{"formula": "ScHf4In5", "sg": "P4/mmm", "case": "neutral point defect Va_Sc, 40-atom supercell", "xc": "GGA-PBEsol", "D(E) averaged from about 0.4 eV below to about 0.4 eV above E_F [states/eV per atom]": 0.654}
{"formula": "Co2HfSi2", "sg": "I4/mmm", "case": "point defect Fe_Si, substitution level 1/10", "xc": "HSE", "D(E) averaged from about 0.4 eV below to about 0.4 eV above E_F [states/eV per atom]": 0.303}
{"formula": "Li2H6PtO6", "sg": "P-3", "case": "sheet, 1 layer", "xc": "LDA", "electron affinity χ [eV]": 1.83}
{"formula": "dititanium carbide (Ti2C)", "sg": "I41/amd", "case": "point defect O_C, substitution level 1/8", "xc": "MACE-MPA-0 (machine-learned potential)", "ΔE_sub [eV]": -3.07}
{"formula": "BaSrLaTaO6", "sg": "Cm", "xc": "GGA-PBEsol", "highest Γ-point phonon frequency of the simulation cell [cm-1]": 768.8}
{"formula": "Ca5PdAg4", "sg": "P4/mmm", "xc": "HISS", "computed band gap E_g [eV]": 0.00}
{"formula": "Y3Zn2Ga", "sg": "P-3m1", "xc": "GGA-PBEsol", "D(E) averaged from about 0.2 eV below to about 0.2 eV above E_F [states/eV per atom]": 0.916, "Voigt–Reuss–Hill shear modulus [GPa]": 39.61, "isotropic Young's modulus in the Voigt–Reuss–Hill (VRH) scheme [GPa]": 99.89, "c11 [GPa]": 133.6, "c12 [GPa]": 43.40, "c13 [GPa]": 32.49}
{"formula": "YScSe2", "sg": "R3m", "xc": "GGA-PBEsol", "θ_D from elastic constants [K]": 354.8}
{"formula": "Pt2CuIn", "sg": "I4/mmm", "xc": "r²SCAN", "D(E) averaged from about 0.4 eV below to about 0.4 eV above E_F [states/eV per atom]": 0.280}
{"formula": "Cu2HfS2Se", "sg": "C2/m", "xc": "GGA-PBEsol", "E_f [eV/atom]": -0.85}
{"formula": "Nb3MnSe6", "sg": "P6322", "xc": "GGA-PBEsol", "remark": "doubtful: the average over energy may be far from the value at the Fermi level itself, and can even change the other way", "spin polarisation in the vicinity of the Fermi level [%]": 50.13}
{"formula": "Sc3Se2S2", "sg": "C2/m", "case": "(001) facet, 19.1-Å-thick slab", "xc": "GGA-PBEsol", "E_vac − E_F [eV]": 4.45}
{"formula": "Ni3In", "sg": "P63/mmc", "case": "vanadium dopant on a Ni site, substitution level 1/18", "xc": "HSE", "remark": "doubtful: the cell isn't fully relaxed", "D(E) averaged from about 0.4 eV below to about 0.4 eV above E_F [states/eV per atom]": 0.258, "spin polarisation in the vicinity of the Fermi level [%]": 8.53, "total magnetic moment per cell [μ_B]": 15.04, "maximum atom-resolved spin moment [μ_B]": 2.011}
{"formula": "SrSm2Al2O7", "sg": "I4/mmm", "xc": "r²SCAN", "E_f [eV/atom]": -3.42}
{"formula": "K8Au2TeCl5", "sg": "Fmm2", "case": "close pair", "xc": "r2SCAN+rVV10", "remark": "doubtful: it includes the strain energy of another functional's geometry", "pair association energy (negative favors association) [eV]": -2.055}
{"formula": "In3GaAl2P3Sb2As", "sg": "R3", "xc": "GGA-PBEsol", "E_f [eV/atom]": -0.15}
{"formula": "CoCu3Al4", "sg": "P4/mmm", "case": "(110) facet, 6.2-Å-thick slab", "xc": "MACE-MPA-0 (machine-learned potential)", "surface energy σ [J/m²]": 1.21}
{"formula": "PdNiIn2", "sg": "Fm-3m", "case": "(110) facet, 9.0-Å-thick slab", "xc": "r²SCAN", "D(E) averaged from about 0.2 eV below to about 0.2 eV above E_F [states/eV per atom]": 0.451}
{"formula": "GaAl4P2Sb3", "sg": "Cm", "xc": "SevenNet-l3i5 (machine-learned potential)", "θ_D from elastic constants [K]": 294.0}
{"formula": "LaSc2Al2", "sg": "P4/mbm", "case": "(100) facet, 8.5-Å-thick slab", "xc": "GAM", "remark": "doubtful: it includes the strain energy of another functional's geometry", "surface energy σ [J/m²]": 1.73}
{"formula": "Cu5Sn", "sg": "Cmmm", "case": "(100) facet, 5.7-Å-thick slab", "xc": "PET-OMat-S (machine-learned potential)", "surface energy σ [J/m²]": 1.19}
{"formula": "Mg2La2Sb2N", "sg": "I4/mmm", "case": "neutral N vacancy, 35-atom cell, from the pure elements", "xc": "GGA-PBEsol", "formation energy E_f [eV]": 2.25}
{"formula": "CrIr3", "sg": "Pm-3m", "case": "(111) surface, 8.7 Å film", "xc": "BLYP", "D(E) averaged from about 0.2 eV below to about 0.2 eV above E_F [states/eV per atom]": 1.114, "spin polarisation in the vicinity of the Fermi level [%]": 12.62, "maximum atom-resolved spin moment [μ_B]": 2.188}
{"formula": "SrHN", "sg": "I4mm", "xc": "r²SCAN", "E_f [eV/atom]": -0.80}
{"formula": "Ca3PClIBr", "sg": "Pmmm", "xc": "PET-OMAD-S (machine-learned potential)", "cell volume per atom [Å³ per atom]": 28.6}
{"formula": "SrBi2O4", "sg": "C2/m", "case": "point defect P_O (site 2 of 4), substitution level 1/16", "xc": "GGA-PBEsol", "remark": "doubtful: it includes the strain energy of another functional's geometry", "ΔE_sub [eV]": 4.46}
{"formula": "Hg3S2Se", "sg": "Cmc21", "case": "(010) facet, 10.9-Å-thick slab", "xc": "PET-MAD-S 1.6 (machine-learned potential)", "surface energy σ [J/m²]": 0.20}
{"formula": "Zr4TiC5", "sg": "C2/m", "case": "Sc substituting for Zr (site 1 of 2), 1 in 12", "xc": "r2SCAN+SOC", "D(E) averaged from about 0.4 eV below to about 0.4 eV above E_F [states/eV per atom]": 0.167}
{"formula": "strontium aluminum niobate (Sr2AlNbO6)", "sg": "Fm-3m", "case": "point defect Cr_Al, substitution level 1/4", "xc": "r2SCAN+rVV10", "ΔE_sub [eV]": 2.19}
{"formula": "Ti5MnIr6", "sg": "P2/m", "case": "vanadium dopant on a Ti site (next to 8 Ir and 4 Ti), substitution level 1/10", "xc": "r2SCAN+rVV10", "remark": "not the ground state; doubtful: it includes the strain energy of another functional's geometry", "ΔE_sub [eV]": 0.75}
{"formula": "Nb5Ga2Sb", "sg": "I4/mcm", "case": "neutral point defect Va_Sb, 32-atom cell, chemical potentials of the pure elements", "xc": "r²SCAN", "formation energy E_f [eV]": 5.06}
{"formula": "Ga2AlSb3", "sg": "Pmm2", "case": "neutral point defect Ga_Sb (site 1 of 4), 24-atom supercell", "xc": "r2SCAN+D3(BJ)", "remark": "doubtful", "total magnetic moment per cell [μ_B]": 0.443, "maximum atom-resolved spin moment [μ_B]": 0.059}